{"compound": "RhPdCuIn", "space_group": "F4̄3m", "system": "Ru at the Rh position, 1 out of 8", "method": "DFT (PBEsol)", "remark": "doubtful", "ΔE_sub [eV]": 1.35}